Simulation summary

According to PBEsol ΔSCF on r2SCAN+rVV10 geometries, a surface Rh atom (bonded to 9 Rh, and to Cl of the adsorbate; level with the adsorbate-free surface's top heavy atom; one of 6 alike) beside the adsorbed product of the step MoO2Cl* → MoO2* + Cl* (earlier: MoO2Cl2 dissociates at its bond to Cl) on bare Rh(111) (coverage 1.01 per nm²) (remark: its lab check passed, but had no case like this; the product may have lower forms) has a Rh 3d5/2 BE (vs. EF, one-point calibration to experiment) of 306.91 eV and an EB(Rh 3d5/2) − EB(substrate Rh 3d5/2) of -0.31 eV.